Calculated properties

With DFT (r2SCAN), we obtain for Ta at the Cu(111)/α-quartz SiO2(0001) coincidence interface with O-terminated SiO2 (one solute atom per 0.66 nm², matched at 4:1 surface cells, rotated by 0°, SiO2 strained by 2.8% and 2.8%) (remark: not checked against measurements; an idealized interface, with no sites tried inside the SiO2; may depend strongly on the coverage; the conductor would break within itself first; the bare oxygen-rich face may have a lower form) an E_seg^FS, solute from a bulk substitutional site in Cu to the Cu fracture surface (negative = binding) of -0.85 eV.
Calculations on the reaction Si-H* + Zr(NEtMe)4 → Si-Zr(NEtMe)3* + HNEtMe (ligand exchange on a hydrogen-ended surface) on H-terminated Si(100)-(2×1) with one H per dimer atom (1.18 nm² cell) with HSE06-D3(BJ)//r2SCAN+rVV10 (remark: crowded by its periodic images; its k-points omit Γ, so the gap may be too wide; the saddle covers only part of the step) yield a theoretical energy gap of the thin slab including surface states at the reaction's saddle point of 2.04 eV.
With transition-state theory on PBEsol with r2SCAN+rVV10's prefactor, we obtain for a lone Au atom adsorbed on Ag(111) with both in-plane lattice constants expanded by 1.5% (remark: not checked against measurements; only a scale, as the barrier is under 3 kT) a k_hop per path along the easiest direction (T = 100 °C) of 6.4e+10 s⁻¹, a k_hop per path along the easiest direction (T = 250 °C) of 1.5e+11 s⁻¹ and a k_hop per path along the easiest direction (T = 400 °C) of 2.4e+11 s⁻¹.
Calculations on a C vacancy with added 3 H near the interface of SiO2 on the polar faces of 4H-SiC (3.8 Å into the 4H-SiC from interface 1, the Si face, (0001), of 4H-SiC against SiO2) with TASK (remark: one site in one model; one charge is only metastable; the same calculation in HSE06 missed its lab check) yield a thermodynamic charge-state transition energy (+3/+1) measured from the valence band top of 4H-SiC of -0.47 eV and a thermodynamic charge-state transition energy (+2/+1) measured from the valence band top of 4H-SiC of -1.63 eV.
Calculations on the reaction Al-O + H2O → Al-OH + H-O of one molecule with one Al-O bond in LaAlO3 glass (at one 1.76 Å bond picked for a low transition state and for a low product, with the attacked Al bonded to 4 O, and the leaving O to 2 Al and 1 La at angles of 95° and 121° to the bond) with rev-vdW-DF2 on r2SCAN+rVV10 geometries (remark: the same calculation in r2SCAN+rVV10 missed its lab check on reaction energies; a learned potential made the glass; other bonds change too; the search is unsure in glasses with a metal; the attacked bond doesn't fully break; the energy may include a settling of the glass) yield a reaction energy relative to the gas-phase molecule and the pristine glass (negative = exothermic) of -1.32 eV.
Calculations on the reaction O-H* + SiHMe(OEt)2 → O-SiHMe(OEt)* + EtOH (first ligand exchange) on hydroxylated α-Al2O3(0001), with 15.3 bridging OH per nm² (1.37 nm² cell) with transition-state theory on HSE06-D3(BJ)//r2SCAN+rVV10 (remark: r2SCAN+rVV10 missed its lab check on barriers; a higher saddle may lie on the way) yield a log10 surface reaction rate constant (s⁻¹, from the adsorbed state, 100 °C) of -0.7, a log10 surface reaction rate constant (s⁻¹, from the adsorbed state, 200 °C) of 2.0, a log10 surface reaction rate constant (s⁻¹, from the adsorbed state, 300 °C) of 3.7 and a log10 surface reaction rate constant (s⁻¹, from the adsorbed state, 400 °C) of 4.9.
With G₀W₀@r2SCAN + r2SCAN+rVV10 relaxation energies, we obtain for Sb_Mg in CdMg3Te4 (P-43m, cubic) (an ordered alloy) (remark: spin-orbit coupling matters here, and is left out; the host's gap may be too narrow; not converged with the cell's size; not checked against measurements) an E(0/+) - E_VBM of 2.07 eV and an E(-/0) - E_VBM of 2.54 eV.
With hybrid DFT (HSE06), we obtain for interstitial carbon near the 4H-SiC(0001)/Al2O3 interface (0.7 Å into the amorphous Al2O3 from interface 1, the Si face, (0001), of 4H-SiC against Al2O3, bonded to 1 C + 3 Si at charge +2, bonded to 4 Si at charge -2) (remark: one site in one model; includes a wider rearrangement of the stack; the defect moves or rebonds away from this site; not converged with the cell's size; its depth differs with its charge; this method missed its lab check) an effective electron correlation energy, U_eff, of the defect in charge state 0 of 1.00 eV.
With RPBE ΔSCF on r2SCAN+rVV10 geometries, we obtain for an O atom (bonded to H and C, and to Ru of the surface; donating an H bond to O) of intact adsorbed 2,2,6,6-tetramethyl-3,5-heptanedione (enol) on clean (0001) surface of ruthenium (coverage 0.63 per nm²) (remark: its lab check passed, but had no case like this) an O 1s binding energy (referenced to the Fermi level, calibrated to one measured line) of 531.97 eV.
Calculations on SiH2I2 adsorbed on the Ni/Si-terminated (111) surface of NiSi precovered with 0.6 iPr-dad per nm² (1.54 nm² cell, iPr-dad: 1,4-diisopropyl-1,4-diazabutadiene) with rev-vdW-DF2 (remark: this method missed its lab check on clean surfaces; an adsorbed state may be short-lived) yield an adsorption energy, with more negative values meaning stronger binding of -1.95 eV.
With G0W0@ωB97X-D3(BJ)//ωB97X-D3(BJ), we obtain for gaseous Al(MeCp) (name: (methylcyclopentadienyl)aluminium) a binding energy of occupied level 1 counted down from the HOMO, degenerate levels counted once of 7.9 eV.
Calculations on the reaction O(surface) + F2(g) → 2 F(surface) + 1/2 O2(g) on rearranged form of fluorinated wurtzite ZnO(10-10), with F, after replacing 3.0 O per nm² by 2 F each (1.34 nm² cell) with RPBE//r2SCAN+rVV10 (remark: not checked against measurements; a rebuilt layer, which a real surface needn't reach) yield a mean energy of reaction for building up this coverage from zero of -3.30 eV.